First-principles data

diffusion Monte Carlo on cohesion (with LDA's fixed nodes, against r2SCAN) gives Si2O3F2 (space group P6mm, hexagonal) a correction by diffusion Monte Carlo to the cohesive energy of 0.06 eV per atom. DFT-r2SCAN gives Nb4V2Si5 (space group Ibam) a shear modulus of 130 GPa and a Young's modulus of 322 GPa. DFT-r2SCAN predicts that ScMoF6 (space group Fm-3m, cubic) has a largest atomic moment of 1.71 μB, a magnetisation of 0.00 T and a lead of parallel spins over the best other order of -6 meV per magnetic atom. DFT-r2SCAN predicts that Mo4C (space group P21) has a magnetic moment of 0.0 μB/atom. DFT-PBEsol predicts that Ti3Mn4Al (space group Im-3m, cubic) has a bulk modulus of 177 GPa. G0W0 from r2SCAN (with r2SCAN's spin-orbit coupling added) gives BeBrF (space group Pbcm, orthorhombic) a calculated least direct gap by G0W0 with spin-orbit coupling of 8.44 eV and a calculated excess of the least direct gap over the band gap by G0W0 with spin-orbit coupling of 0.00 eV. When S (native sulfur, Fddd) is measured, the band gap is 2.6 eV (approximate). DFT-HSE06 predicts that S (space group I41/acd, tetragonal) has a calculated band gap of 2.0 eV. r2SCAN+rVV10 gives Ni2Cu3Bi3 (space group P-3, trigonal) a density of 9.77 g/cm³, an energy above competing phases of 53 meV/atom, a cohesive energy of 3.68 eV/atom and a states at Fermi level of 0.50 per eV per atom. DFT-r2SCAN gives V3W5Cu2 (space group Pbcm, orthorhombic) (remark: the magnetic order is undecided) a magnetic moment of 0.0 μB/atom. DFT-r2SCAN gives TiWN2 (space group P4/mmm, tetragonal) a volume of 10 Å³/atom. DFT-r2SCAN gives Ti2TaC (space group P21/m, monoclinic) a formation energy of -0.5 eV/atom. DFT-r2SCAN predicts that the Co3NiAlSi3 (02-1) surface (space group P1, triclinic) (NSP calculation) has a surface energy of 2.3 J/m2.